Sn5Te4S [I4/mmm] was studied in r2SCAN+rVV10, where its volume equals 30 Å³/atom.

IrAsO4 [I41md] was studied in r2SCAN, where its volume equals 10 Å³/atom.